First-principles data

The reaction HfCp2Me2 → Hf(C5H5)2Me* + Me* (HfCp2Me2 = bis(cyclopentadienyl)dimethylhafnium) on hydroxylated m-ZrO2(-111), bridging OH coverage 4.5 nm⁻² (at a gas pressure of 10 Pa, in a 1.33 nm² simulation cell) was studied in transition-state theory on r2SCAN+rVV10 (remark: this method missed its lab check on sticking probabilities; a lower path may exist; includes a rearrangement of the surface; with estimated vibrations), where its log10(A / s⁻¹) for the reaction from the adsorbed state at 250 °C equals 12.0 and its log10 of the first-order rate constant for reaction of the adsorbed species, in s⁻¹, at 250 °C equals 6.7. Within r2SCAN, diffusion of the Al self-interstitial along the coincidence interface of IrAl(110) with Ta-terminated WC-type TaN(0001) (coincidence-site match of 9:16 surface cells, θ = 5.9°, TaN strain -0.4%, -4.2%) (remark: this method missed its lab check; an idealized interface) is found to have an E_m along [001] of 1.82 eV, an E_m along [1-10] of 1.82 eV, a lowest-direction migration energy relative to bulk of 1.23 eV and a migration barrier in the easiest direction minus the bulk's, plus the segregation energy of -2.88 eV.